Calculations on a Zn atom (bonded to 4 O at 1.88 to 2.00 Å) in amorphous indium gallium zinc oxide with an atomic ratio of In:Ga:Zn = 1:1:4 (pristine structure from quench run 6) with r²SCAN (remark: such values missed their lab check; a learned potential made the glass) yield a QCC C_Q for Zn-67 of -17.3 MHz and an EFG tensor asymmetry of 0.46.
Calculations on interstitial oxygen just below the aluminum-terminated (001) surface of θ-phase CuAl$_{2}$ (most favorable subsurface site in the 2.15–5 Å depth range for the most weakly adsorbed atom at a coverage of 5.5 O atoms per nm² (4 per supercell), the rest left on the surface) with rev-vdW-DF2 yield a vertical position of O above the clean surface's outermost atoms of -3.66 Å, a d$_{min}$(O–Al) of 1.87 Å, a minimum separation between this O and the remaining O adatoms of 5.86 Å and a q$_{Bader}$(O) of -1.83 e.